Computed values

formula, space group, method, remark, "E_mix (ref. CaMnCl6 and CaMnBr6, both C2) [meV/atom]"
MnCaBrCl5, #1, hybrid DFT (HSE06), doubtful: it includes the strain energy of another functional's geometry, -1.531